1. InGaAs2 (001) [P-4m2] [zincblende (100)]/InP (100) [F-43m], fit 2: r2SCAN+rVV10 work of separation (WoS) 2.09 J/m², shortest nearest-neighbour distance across the interface 2.55 angstrom, interface dipole potential step ΔV -0.0850 eV
2. P2/c ScNbO4(010) on Fm-3m BaTe(100): r2SCAN+rVV10 with HSE06 band edges VBO (ScNbO4 − BaTe) -3.20 eV, CBO (ScNbO4 − BaTe) -0.104 eV